Calculated properties

SnCl4 adsorbed on bare RuAl(110), coverage 1.00 per nm², intact by rev-vdW-DF2 (remark: partly dissociated, with a bond stretched by over 18%; at best metastable, as a reacted form is lower in r2SCAN+rVV10) → d_min(Sn_ads-Ru_surf) 2.56 Å